First-principles data

We ran SevenNet-0 (machine-learned potential) on the (010) surface of Ca2AlGeAs (space group P21/m) (4.2 Å film) and found that its surface energy is 0.71 J m⁻².
We ran hybrid DFT (HSE06) on a (0001) film of Ti2VMo2 (about 14 Å thick (on the ordered crystal's own axes), with Sc for the outermost Ti) and found that its calculated VBM–CBM gap is 0.00 eV.
We ran DFT-PBEsol on the (100) surface of Ga2AlN2As (space group Imm2) (3.4 Å film) (remark: doubtful: the gap is so narrow that the bands may be crossed or inverted) and found that its calculated VBM–CBM gap is 0.05 eV.
When the (11-20) surface of Na4AgCl5 (space group R-3m) (7.9 Å film) is calculated with hybrid DFT (HSE06), the calculated smallest direct gap is 4.364 eV.
When the (110) face of LaHfRh₂ (space group #123) (4.6 Å slab) is calculated with hybrid DFT (HSE06), the workfunction is 3.20 eV.
When Hf3AlC2 MAX phase (space group P63/mmc) is calculated with TASK, the near-Fermi-level density of states (DOS, window half-width ≈ 0.4 eV) is 0.205 states/eV per atom.
We ran DFT (r2SCAN) on a neutral germanium vacancy (site 9 of 11) in SnGe₁₁ (space group #6) (24 atoms per supercell) and found that its near-Fermi-level density of states (DOS, window half-width ≈ 0.4 eV) is 0.177 states/eV per atom.
When a neutral scandium vacancy (site 2 of 3) in YSc₃Cu₄ (space group #123) (32-atom supercell, elemental reference states) is calculated with r2SCAN+SOC, the E_f is 1.91 eV.
When Sb substituting for Ti in TiS (space group P63/mmc) (1 in 18) is calculated with DFT (LDA), the near-Fermi-level density of states (DOS, window half-width ≈ 0.4 eV) is 0.661 states/eV per atom.
We ran hybrid DFT (HSE06) on a thin (0001)-oriented layer of MnPt₂Ni₉ (parent-cubic {111} orientation, thickness of about 12 Å, with replacement of the outermost nickel by palladium) and found that its spin polarization near the Fermi level is -5.34 % and its max. atomic spin moment m_s is 4.187 Bohr magnetons.
When magnesium incorporated on the niobium sublattice in D022 NbAl₃ (1-in-9 replacement) is calculated with hybrid DFT (HSE06), the ΔE_sub is 3.06 eV.
When a neutral lanthanum vacancy in La₂ZnCrO₆ (space group #148) (40 atoms per supercell) is calculated with DFT (r2SCAN), the total magnetization of the cell is 5 Bohr magnetons and the max. atomic spin moment m_s is 1.623 Bohr magnetons.
When germanium incorporated on the gallium sublattice in Co₇Ga (space group #225) (1-in-4 replacement) is calculated with DFT (r2SCAN) (remark: doubtful), the total magnetization of the cell is 47.19 Bohr magnetons.
We ran DFT-PBEsol on Ba₂Bi₂S₅ (space group #12) (remark: doubtful) and found that its hole effective mass (harmonic mean over directions) is 0.378 mₑ.
When boron incorporated on the nitrogen sublattice in Y₄CNSe₂ (space group #10) (1-in-4 replacement) is calculated with hybrid DFT (HSE06), the ΔE_sub is 2.66 eV.
We ran hybrid DFT (HSE06) on SrPtAl2 (space group R-3m) and found that its near-Fermi-level density of states (DOS, window half-width ≈ 0.2 eV) is 0.607 states/eV per atom and its mean carrier speed at the Fermi energy is 4.479 10⁵ m/s.
When ZnSeF (space group #5) is calculated with hybrid DFT (HSE06), the shortest interatomic distance is 1.928 Å.
When AuCuSn2 (space group P3m1) is calculated with DFT-PBEsol, the near-Fermi-level density of states (DOS, window half-width ≈ 0.4 eV) is 0.344 states/eV per atom.
When the (100) face of CeCuOTe (space group #129) (8.1 Å slab) is calculated with DFT-PBEsol (remark: doubtful), the near-Fermi-level density of states (DOS, window half-width ≈ 0.2 eV) is 1.760 states/eV per atom.
When the (10-10) surface of La3Pd2NiSn3 (space group P-62m) (13.1 Å film) is calculated with HSE12s, the near-Fermi-level density of states (DOS, window half-width ≈ 0.2 eV) is 0.421 states/eV per atom.
We ran OFR2 on Hf₁₀Zn₄AlGa (space group #65) and found that its calculated VBM–CBM gap is 0.00 eV.
We ran DFT (r2SCAN) on Ge₆SSeTe₄ (space group #1) and found that its calculated widest band gap in the vicinity of the Fermi level is 0.445 eV and its calculated occupied-unoccupied gap is 0.445 eV.
When the (001) face of CuTa₂O₆ (space group #2) (11.9 Å slab) is calculated with DFT (r2SCAN) (remark: not the ground state), the E_vac − E_CBM is 3.85 eV.
We ran hybrid DFT (HSE06) on a neutral cesium vacancy in Cs₂MgCrH₆ (space group #164) (30-atom supercell, elemental reference states) (remark: doubtful: it includes the strain energy of another functional's geometry) and found that its E_f is 1.28 eV.